First-principles data

SevenNet-0 (machine-learned potential) run on orthorhombic Sn3HfZr2O9 (#65) (remark: without LO-TO splitting) finished: highest-frequency Γ mode without LO–TO splitting = 818 cm⁻¹
PBE+D3(BJ) run on monoclinic TaW3S8 (#8), (100) biaxial strain, ε = +1% finished: elastic strain energy = 2.766 meV per atom, avg. in-plane stress (+ = tension) = 2.727 GPa
LDA run on SnGeSi2O8 (Imm2), -2% biaxial strain in the (010) plane finished: electron effective mass = 0.35 mₑ
r²SCAN run on tetragonal Pb2TiZrO6 (#123) finished: heat of formation = -2.62 eV/atom
PET-OMAD-S (machine-learned potential) run on orthorhombic Au4In7Sb (#38), under an applied pressure of 3 GPa finished: mean atomic volume = 22.6 Å^3/atom
PBE run on cubic HfNiSi (#216), under an applied pressure of 16 GPa finished: lattice parameter along the a axis = 5.626 Å, ρ_calc = 9.896 g/cm^3, ⟨d_NN⟩ = 2.436 Å
LDA run on Fe3Zn (Pm-3m), on the lattice of Fe3Ag finished: bulk modulus B_0 = 95 GPa
LDA run on 2H-carborundum (#186) finished: lowest Γ-point phonon frequency excluding acoustic modes (imaginary reported as negative) = 260.2 cm⁻¹